| formula | space group | system | theory | remark | result |
|---|---|---|---|---|---|
| wurtzite-stannite ZnAg2SiS4 | - | - | LDA+U | - | effective mass of electrons 0.19 m_0 |
| Ti2PtS3Se3 | P3m1, no. 156 | lattice parameters set to Sn2PtS3Se3 values | r2SCAN+D3(BJ) | - | lowest zone-center optical phonon frequency (negative if imaginary) 18.14 cm^-1 |
| BaSrCu2Ga2 | P-3m1, no. 164 | - | r2SCAN meta-GGA | - | room-temperature resistivity 39.4 μΩ-cm |
| K2Na2GeO4 | C2/m | - | DFT-LDA | doubtful | hole effective mass (harmonic mean over directions) 0.999 m_0 |
| NbRuAs | F-43m, no. 216 | - | MS2 | - | effective mass of electrons 0.30 m_0 |
| Tl3In2I5 | C2/m, no. 12 | - | r2SCAN meta-GGA | - | average volume per atom 43.3 Å³/atom |
| PtNiB2 | Pmn21, no. 31 | - | HSE06 hybrid DFT | - | calculated bandgap energy 0.00 eV |
| Mn2Cd2SSe3 | R3m, no. 160 | - | optB88-vdW | not the ground state | magnetic moment per atom 1.23 μB/atom |